Simulation summary

When Mg$_2$PPd$_2$Pt$_4$ (I4/mmm) is calculated with r2SCAN, the free-carrier plasma energy without interband screening is 3.96 eV, the minimum unscreened ħω_p over polarizations is 3.88 eV, the lowest bulk plasmon energy is 16.74 eV, the Q$_{LSP}$ (−ε′/ε″) at 633 nm is 0.29, the solar absorptance of an opaque sample is 40 % and the VLT (10 nm film) is 29 %.